cubic yttria (Ia-3), nitrogen on the oxygen site, most stable configuration of each charge state | DD-r²SCAN (remark: the supercell may bias an open shell's anisotropy; not checked against measurements) | lowest (most negative or least positive) strain derivative of the formation energy among defect orientations, (001) biaxial tension, charge state +2, Fermi level at the valence band maximum -117 meV/% | biaxial strain coefficient of the defect formation energy ((001) plane, tensile positive), highest value over all orientations, charge state +2, Fermi energy at the valence-band edge 64 meV/% | strain derivative of the defect formation energy for uniaxial stress along [110] (tensile strain positive), charge state +2, EF at the VBM, minimum over defect orientations -57 meV/% | formation energy change per unit tensile strain under [110] uniaxial stress, highest value over orientations, q = +2, EF at the valence band maximum 55 meV/%
polar orthorhombic hafnia (Pca21), pair made of aluminum on the hafnium site and nitrogen on the oxygen site, most stable configuration of each charge state | DD-r²SCAN (remark: the supercell may bias an open shell's anisotropy; not checked against measurements) | ∂E^f/∂ε_biax, (001) plane, tensile ε > 0, q = +1, EF = VBM 3 meV/% | strain derivative of the defect formation energy under uniaxial tension along [100], charge state +1, Fermi level at the VBM 6 meV/%
hexagonal lanthana, pair made of aluminum on the lanthanum site and fluorine on the oxygen site, most stable configuration of each charge state | HSE06 (remark: the supercell may bias an open shell's anisotropy; unreliable, as a carrier is only weakly bound; not checked against measurements) | rate of change of formation energy with (001) in-plane biaxial tensile strain at charge 0 149 meV/% | dE_f/dε for uniaxial stress ∥ [100] (ε > 0 in tension, q = 0, min. over orientations) -4 meV/% | maximum ∂E_form/∂ε over orientations, uniaxial tension along [100] with lateral relaxation, charge state 0 50 meV/%
HfSiO4 (I41/amd), Mn on Hf's site, in its lowest form at each charge | DD-r²SCAN (remark: the supercell may bias an open shell's anisotropy; not checked against measurements) | ∂E^f/∂ε_biax, (001) plane, tensile ε > 0, q = -2, EF = VBM -74 meV/% | strain derivative of the defect formation energy under uniaxial tension along [100], charge state -2, Fermi level at the VBM -35 meV/%